Calculated properties

DFT-r2SCAN gives cubic SrPdSi in P213, #198 a formation energy from the elements of -0.81 eV atom⁻¹.